[r²SCAN] NbSiCSn (#156): formation energy = 0.52 eV per atom
[DFT-LDA] In2SeS (R3m) (remark: doubtful: it includes the strain energy of another functional's geometry): formation energy = -0.52 eV per atom
[GGA-PBE] HfZrO4 (Pban): formation energy = -3.47 eV per atom
[SevenNet-l3i5 (machine-learned potential)] Cu3Zn2S5 (#139): formation energy = -0.22 eV per atom
[GGA-PBE] ZrMoSiN (#160): formation energy = -0.58 eV per atom
[SCAN] Ni2SeTe (#164) (remark: doubtful: it includes the strain energy of another functional's geometry): formation energy = -0.19 eV per atom
[optB88-vdW] TiWMo2Se6Te2 (#8) (remark: doubtful: it includes the strain energy of another functional's geometry): formation energy = -0.51 eV per atom
[rev-vdW-DF2] Sn2Ta4C3Ge3 (#156): formation energy = 0.49 eV per atom
[GGA-PBE] Ag2MnGeSe4 (#121) (remark: not the ground state; doubtful: it includes the strain energy of another functional's geometry): formation energy = -0.14 eV per atom
[DFT-LDA] Zr2S3Se (P3m1) (remark: doubtful: it includes the strain energy of another functional's geometry): formation energy = -1.59 eV per atom
[WC] BaSrZr2O6 (#225) (remark: doubtful: it includes the strain energy of another functional's geometry): formation energy = -3.46 eV per atom
[SevenNet-l3i5 (machine-learned potential)] MnCu3N (#123) (remark: not the ground state): formation energy = 0.05 eV per atom